Simulation summary

reaction Mo(CH2CHCH2)Cp(CO)* → MoCp(CO)* + CH2CHCH2* on Mo(321) by harmonic transition-state theory on r²SCAN+rVV10//rev-vdW-DF2 (remark: the same calculation in rev-vdW-DF2 missed its lab check on barriers; an adsorbate's ring lies on the surface, and has nearly left its metal) → log10 of the forward rate constant in s⁻¹ (200 °C) 7.9, log10 of the forward rate constant in s⁻¹ (300 °C) 8.9, log10 of the forward rate constant in s⁻¹ (400 °C) 9.6